HgZnS2 (P3m1) was studied in r2SCANh, where its calculated direct band gap equals 1.471 eV. Within PBE+D3(BJ), BaLiTeF (P4/nmm) is found to have a stiffness matrix element C13 of 32.39 GPa, a stiffness matrix element C33 of 48.46 GPa, a stiffness matrix element C44 of 34.19 GPa, a Poisson's ratio (Voigt–Reuss–Hill average) of 0.252, a polycrystalline P-wave velocity of 3.898 km/s and a polycrystalline shear wave velocity of 2.244 km/s. Ba₂LiScO₄ (P4/mmm) (+0.5% (001) biaxial strain) was studied in PBEsol, where its volume per atom equals 17.0 A^3/atom. C15 yttrium dialuminide (-1% (001) biaxial strain) was studied in PET-MAD-S 1.6 (machine-learned potential), where its volume per atom equals 19.9 A^3/atom. Within r2SCAN, 4H-SiC (P63mc) (+3% uniaxial strain along [0001]) is found to have a static dielectric constant κ of 10.1. Experimentally, unstrained SiC (4H, P63mc) has a static permittivity of 10.2. BaNiIn4 (Pmma) was studied in PBE, where its formation energy per atom equals -0.30 eV/atom. Within r2SCAN, MnCoPdNi (Pmm2) is found to have a magnetic moment of 1.66 μB per atom. CuGe₂ (I4/mmm) was studied in PET-OMat-S (machine-learned potential), where its relative energy E_rel (reference: Fmmm structure) equals 142.4 meV atom⁻¹. NbWS4 (Cm) (+2.4% biaxial strain in the (100) plane) was studied in optB88-vdW, where its DOS within ~0.2 eV of E_F equals 0.442 states/eV per atom. Janus SnSSe (P3m1) was studied in GW (G0W0@PBE), where its calculated direct band gap equals 1.410 eV. Mg₅ZnO₆ (P31m) (+3% (10-10) biaxial strain) was studied in r2SCAN, where its unit-cell edge length c equals 5.234 Å, its calculated density equals 3.220 g/cc, its average nearest-neighbor distance ⟨d_NN⟩ equals 1.983 Å, its distance from magnesium to the closest atom in its first coordination shell equals 1.978 Å, its longest Mg–neighbour distance in the first coordination sphere equals 2.006 Å and its ε_zz (z normal to the (10-10) plane) equals -2.644 %. Cd₄Hg₂SSe₅ (P3m1) (under uniaxial strain of -0.5% in the [0001] direction) was studied in r2SCAN, where its elastic strain energy equals 0.162 meV atom⁻¹ and its uniaxial stress (tension positive) equals -0.295 GPa.